Simulation summary

Zr(CH3CH(CH2)CH3)I3* → ZrI3* + CH3CH(CH2)CH3* on the Al-terminated D0_23-ZrAl3(110) surface / optB88-vdW//rev-vdW-DF2 (remark: the same calculation in rev-vdW-DF2 missed its lab check; close to its periodic image, so may depend on the cell's size) / intrinsic activation energy of the surface step, from the adsorbed reactant 0.55 eV